[HSE06 hybrid DFT] Sc₄Au₄Sn₃Ge (P4̄3m) (remark: doubtful: it includes the strain energy of another functional's geometry): energy of mixing from ScAuSn and ScAuGe in the F-43m structure = 10.69 meV/atom